Simulation summary

Ta2O5 (space group C2/m, #12) by r²SCAN+rVV10 shifted to the HSE06 gap → refractive index at long wavelengths 2.09, electronic permittivity 4.35, refractive index at 589 nm 2.15, birefringence at long wavelengths 0.257, birefringence at 589 nm 0.298, Abbe number 25; vs experimental value: Ta2O5 (phase not stated): refractive index 2.24 (single crystal, at 514.5 nm), electronic permittivity 4.84 (from refractive index squared)
CuMg4Al9Si9O36 (space group P2, #3) by r²SCAN shifted to the HSE06 gap → refractive index at long wavelengths 1.51, electronic permittivity 2.28, refractive index at 589 nm 1.52, birefringence at long wavelengths 0.013, birefringence at 589 nm 0.013, Abbe number 80
La5Os2O12 (space group C2/m, #12) by r²SCAN shifted to the HSE06 gap → refractive index at long wavelengths 2.33, electronic permittivity 5.44, refractive index at 589 nm 1.97, birefringence at long wavelengths 0.502, birefringence at 589 nm 1.132, onset of direct absorption at 1 per μm 1.68 eV
TlUO2(HSeO3)(SeO3) (space group P21/c, #14) by r²SCAN shifted to the HSE06 gap → refractive index at long wavelengths 1.87, electronic permittivity 3.48, refractive index at 589 nm 1.91, birefringence at long wavelengths 0.077, birefringence at 589 nm 0.091, Abbe number 26
Al9Si2O16(BO3) (space group Cm, #8) by r²SCAN shifted to the HSE06 gap → refractive index at long wavelengths 1.61, electronic permittivity 2.58, refractive index at 589 nm 1.62, birefringence at long wavelengths 0.018, birefringence at 589 nm 0.018, Abbe number 83
La7ScAl8O24 (space group Pm-3m, #221) by r²SCAN shifted to the HSE06 gap → refractive index at long wavelengths 2.05, electronic permittivity 4.20, refractive index at 589 nm 2.09, Abbe number 35, onset of direct absorption at 1 per μm 4.34 eV, computed onset above band gap 0.21 eV
RaCu2S2 (space group I4/mmm, #139) by r²SCAN shifted to the HSE06 gap → refractive index at long wavelengths 2.68, electronic permittivity 7.20, refractive index at 589 nm 2.87, birefringence at long wavelengths 0.049, birefringence at 589 nm 0.134, onset of direct absorption at 1 per μm 1.67 eV
SrPdV2O8 (space group P-3m1, #164) by r²SCAN shifted to the HSE06 gap → refractive index at long wavelengths 2.19, electronic permittivity 4.78, refractive index at 589 nm 2.31, birefringence at long wavelengths 0.035, birefringence at 589 nm 0.091, Abbe number 11
ordered HfPtSn0.5Ge0.5 (space group Pm, #6) by r²SCAN shifted to the HSE06 gap → refractive index at long wavelengths 3.84, electronic permittivity 14.8, refractive index at 589 nm 4.88, birefringence at long wavelengths 0.003, birefringence at 589 nm 0.023, onset of direct absorption at 1 per μm 1.95 eV
Am3CmV4O16 (space group C222) by r²SCAN shifted to the HSE06 gap → refractive index at long wavelengths 2.05, electronic permittivity 4.19, refractive index at 589 nm 2.10, birefringence at long wavelengths 0.141, birefringence at 589 nm 0.150, Abbe number 25
Fe6OF11 (space group Amm2, #38) by r²SCAN+U shifted to the HSE06 gap → refractive index at long wavelengths 1.66, electronic permittivity 2.75, refractive index at 589 nm 1.72, birefringence at long wavelengths 0.110, birefringence at 589 nm 0.220, onset of direct absorption at 1 per μm 2.44 eV
KSrP (space group Pnma) by r²SCAN+rVV10 shifted to the HSE06 gap → refractive index at long wavelengths 2.37, electronic permittivity 5.64, refractive index at 589 nm 2.67, birefringence at long wavelengths 0.047, birefringence at 589 nm 0.112, onset of direct absorption at 1 per μm 2.53 eV
FeCr(PO4)2 (space group R3, #146) by r²SCAN+U shifted to the HSE06 gap → refractive index at long wavelengths 1.82, electronic permittivity 3.30, refractive index at 589 nm 1.86, birefringence at long wavelengths 0.037, birefringence at 589 nm 0.038, Abbe number 25
C8H4F4N2O4 (space group C2/c, #15) by r²SCAN+rVV10 shifted to the HSE06 gap → refractive index at long wavelengths 1.70, electronic permittivity 2.89, refractive index at 589 nm 1.74, birefringence at long wavelengths 0.238, birefringence at 589 nm 0.265, Abbe number 26
Ba3LaIrO6 (space group R-3c, #167) by r²SCAN shifted to the HSE06 gap → refractive index at long wavelengths 2.14, electronic permittivity 4.58, refractive index at 589 nm 2.21, birefringence at long wavelengths 0.109, birefringence at 589 nm 0.127, Abbe number 19
C22H24La2O16 (space group P-1) by r²SCAN+rVV10 shifted to the HSE06 gap → refractive index at long wavelengths 1.69, electronic permittivity 2.84, refractive index at 589 nm 1.72, birefringence at long wavelengths 0.207, birefringence at 589 nm 0.235, Abbe number 27
Ba2In2O5 (space group Pmm2, #25) by r²SCAN shifted to the HSE06 gap → refractive index at long wavelengths 2.05, electronic permittivity 4.22, refractive index at 589 nm 2.17, birefringence at long wavelengths 0.040, birefringence at 589 nm 0.066, onset of direct absorption at 1 per μm 2.55 eV
Cs3OF (space group P21/m, #11) by r²SCAN+rVV10 shifted to the HSE06 gap → refractive index at long wavelengths 1.82, electronic permittivity 3.31, refractive index at 589 nm 1.91, birefringence at long wavelengths 0.132, birefringence at 589 nm 0.192, onset of direct absorption at 1 per μm 2.94 eV
YMo16O44 (space group P1, #1) by r²SCAN+U shifted to the HSE06 gap → refractive index at long wavelengths 2.52, electronic permittivity 6.37, refractive index at 589 nm 2.81, birefringence at long wavelengths 0.168, birefringence at 589 nm 0.423, onset of direct absorption at 1 per μm 1.46 eV
NaCu2CmF8 (space group I422) by r²SCAN shifted to the HSE06 gap → refractive index at long wavelengths 1.55, electronic permittivity 2.40, refractive index at 589 nm 1.56, birefringence at long wavelengths 0.038, birefringence at 589 nm 0.044, Abbe number 49
C16H12N2O2 (space group P-1, #2) by r²SCAN+rVV10 shifted to the HSE06 gap → refractive index at long wavelengths 1.88, electronic permittivity 3.53, refractive index at 589 nm 1.95, birefringence at long wavelengths 0.443, birefringence at 589 nm 0.502, Abbe number 16
ZnAs2F8 (space group C2/c, #15) by r²SCAN+rVV10 shifted to the HSE06 gap → refractive index at long wavelengths 1.59, electronic permittivity 2.54, refractive index at 589 nm 1.61, birefringence at long wavelengths 0.074, birefringence at 589 nm 0.081, Abbe number 46
Pb2VO2(SeO3)2Cl (space group P21, #4) by r²SCAN shifted to the HSE06 gap → refractive index at long wavelengths 2.14, electronic permittivity 4.59, refractive index at 589 nm 2.23, birefringence at long wavelengths 0.139, birefringence at 589 nm 0.161, onset of direct absorption at 1 per μm 3.06 eV
Cu3TiO4 (space group P21/c, #14) by r²SCAN+U shifted to the HSE06 gap → refractive index at long wavelengths 2.59, electronic permittivity 6.72, refractive index at 589 nm 3.03, birefringence at long wavelengths 0.280, birefringence at 589 nm 0.544, onset of direct absorption at 1 per μm 2.28 eV
Na3Cd2AuO6 (space group C2/m, #12) by r²SCAN shifted to the HSE06 gap → refractive index at long wavelengths 2.17, electronic permittivity 4.70, refractive index at 589 nm 2.29, birefringence at long wavelengths 0.139, birefringence at 589 nm 0.174, Abbe number 12
BaZn(SO4)2 (space group P-3, #147) by r²SCAN shifted to the HSE06 gap → refractive index at long wavelengths 1.65, electronic permittivity 2.73, refractive index at 589 nm 1.66, birefringence at long wavelengths 0.002, birefringence at 589 nm 0.002, Abbe number 79
NbPCl10 (space group P-1, #2) by r²SCAN+rVV10 shifted to the HSE06 gap → refractive index at long wavelengths 1.97, electronic permittivity 3.90, refractive index at 589 nm 2.07, birefringence at long wavelengths 0.020, birefringence at 589 nm 0.025, Abbe number 13
La(OH)S (space group P21/m, #11) by r²SCAN shifted to the HSE06 gap → refractive index at long wavelengths 2.11, electronic permittivity 4.44, refractive index at 589 nm 2.19, birefringence at long wavelengths 0.182, birefringence at 589 nm 0.220, Abbe number 18
LiNd6O4(BO3)3F2 (space group C2/c, #15) by r²SCAN shifted to the HSE06 gap → refractive index at long wavelengths 1.82, electronic permittivity 3.31, refractive index at 589 nm 1.84, birefringence at long wavelengths 0.028, birefringence at 589 nm 0.029, Abbe number 52
AuInO2 (space group R-3m, #166) by r²SCAN shifted to the HSE06 gap → refractive index at long wavelengths 2.29, electronic permittivity 5.26, refractive index at 589 nm 2.40, birefringence at long wavelengths 0.185, birefringence at 589 nm 0.250, onset of direct absorption at 1 per μm 3.30 eV
C16H15ClN2OS (space group P-1, #2) by r²SCAN+rVV10 shifted to the HSE06 gap → refractive index at long wavelengths 1.81, electronic permittivity 3.27, refractive index at 589 nm 1.87, birefringence at long wavelengths 0.261, birefringence at 589 nm 0.295, Abbe number 18
C16H28N6O18P4Zn2 (space group P-1, #2) by r²SCAN+rVV10 shifted to the HSE06 gap → refractive index at long wavelengths 1.63, electronic permittivity 2.66, refractive index at 589 nm 1.65, birefringence at long wavelengths 0.094, birefringence at 589 nm 0.100, Abbe number 57